First-principles data

Formula	System	Functional	Remark	NQCC C_Q for ¹⁷O [MHz]	EFG asymmetry parameter η
amorphous InGaZnO4 (cooled at 270 K/ps)	O atom (bonded to 2 In and 1 Ga; to 3 In and 1 Ga without the defect; 3.61 Å from the defect) at interstitial H (charge -1; as a hydroxyl; nearest metals Ga at 2.5 Å, In at 2.7 Å, Zn at 3.0 Å, In at 3.4 Å and In at 3.5 Å)	DFT-r2SCAN	such values missed their lab check; a learned potential made the glass; it may ionize in a larger cell; metals trap two of the electrons, and in HSE06 such forms are almost never as stable as charge +1; the sign means little, as η is near 1	4.67	0.95